compound & case & functional & remark & result \\
\hline
isolated neutral Os–Pb diatomic system & zero of energy at infinitely separated atoms, lowest electronic state obtained & scalar-relativistic CCSD(T) & not checked against measurements; lacks spin-orbit coupling, which matters here & energy relative to the separated atoms at R = 1.2 Å 152.6 eV; energy relative to the separated atoms at R = 1.3 Å 99.51 eV; energy relative to the separated atoms at R = 1.4 Å 64.87 eV; energy relative to the separated atoms at R = 1.5 Å 42.19 eV; energy relative to the separated atoms at R = 1.6 Å 27.31 eV; energy relative to the separated atoms at R = 1.8 Å 9.979 eV \\
hydroxylated m-ZrO2(-111), bridging OH coverage 4.5 nm⁻² & reaction O-[C4H12NSi]* + HfCl4 → O-HfCl3* + [C4H12NSi]Cl* at a full inhibitor layer of bis(dimethylamino)dimethylsilane (bound by SiMe2(NMe2)2 + H* → SiC4H12N* + C2H7N; 2.3 per nm²), less one molecule per cell,, 1.33 nm² periodic slab, gas held at 10 Pa & transition-state theory on rev-vdW-DF2//r2SCAN+rVV10 & not checked against measurements; the product can fall back, so it assumes a further step that takes 1 s; with estimated vibrations & log10(r_net / s⁻¹) per site at 150 °C, competing reactions neglected -15.9; log10(r_net / s⁻¹) per site at 250 °C, competing reactions neglected -12.5; log10(r_net / s⁻¹) per site at 350 °C, competing reactions neglected -10.5 \\
CHC(ads) on Rh(111) & 1.01 nm² of surface per periodic cell & rev-vdW-DF2 & the surface itself rearranges & work function at an adsorbate density of 7.0 nm⁻² 4.08 eV; adsorbate Bader charge, averaged over the adlayer, at 7.0 adsorbates/nm² -0.43 e; work function at an adsorbate density of 7.9 nm⁻² 4.22 eV; adsorbate Bader charge, averaged over the adlayer, at 7.9 adsorbates/nm² -0.40 e; work function at an adsorbate density of 8.9 nm⁻² 3.92 eV; adsorbate Bader charge, averaged over the adlayer, at 8.9 adsorbates/nm² -0.40 e \\
an extra Co atom in amorphous SiOCN with 11% H & charge +2, Fermi level at mid-gap, mean over cells' lowest sites & PBEsol on r2SCAN geometries & not checked against measurements; the glass is a bond-switching model & heat of solution relative to bulk Co 4.99 eV; solution energy relative to a free cobalt atom -0.83 eV \\
hydroxylated (10-10) facet of hexagonal wurtzite ZnO holding 3.0 H2O molecules per nm² alongside 3.0 terminal and 3.0 bridging OH groups per nm² & band of the O-H stretch of hydrogen-bonded OH bonded to three Zn (4 modes per cell), cell covering 1.3 square nanometres & r2SCAN+rVV10 & - & mean internuclear distance r of the bonds taking part in the stretch 0.997 Å; Cartesian harmonic force constant k coupling the two atoms along their bond 35.0 eV/Å²; dHB(H···O) 1.77 Å \\
CoAl(110) slab with one Sn atom substituted at the Co site 2.1 Å below its Al/Co-terminated surface & - & r2SCAN+rVV10 on rescaled rev-vdW-DF2 geometries & the same calculation in rev-vdW-DF2 missed its lab check on pure metals; the slab may have a lower magnetic state; metastable, as a structure with a displaced host atom lies over 1 eV lower & substitution energy (Sn taken from solid α-Sn, Co returned to ferromagnetic solid Co) 2.88 eV; E_seg (vs. equivalent site 4.1 Å deep, negative when this site is preferred) -1.35 eV \\
the reaction Ti(N(CH3)2)4* → Ti(N(CH3)2)3* + N(CH3)2* on Si-terminated C54-TiSi2(111) precovered with 17.6 Ti per nm² & 1.82 nm² cell & harmonic transition-state theory on RPBE//rev-vdW-DF2 & the program warned about an electronic state; the barrier may be too high, as the path starts above the reactants' lowest state; may be too fast, as any rise to the separated fragments isn't counted & log₁₀ of the forward rate constant kf (s⁻¹) at 200 °C 4.5; log₁₀ of the forward rate constant kf (s⁻¹) at 300 °C 5.8; log₁₀ of the forward rate constant kf (s⁻¹) at 400 °C 6.6 \\
p(2×2) asymmetric-dimer reconstruction of clean Si(100) & Cl atom (in Cl2MoO; bonded to Mo; Cl-Mo 2.32 Å) of reacted MoOCl4 (split into Cl2MoO (on Si) and 2 × Cl (on Si)), adsorbed at a surface density of 0.85 × 10¹⁴ per cm² & r2SCAN ΔSCF on r2SCAN+rVV10 geometries & not checked against measurements; other products may be lower & Cl 2p3/2 binding-energy shift excluding final-state relaxation, relative to Cl bound to Mo in gaseous MoOCl4 0.39 eV \\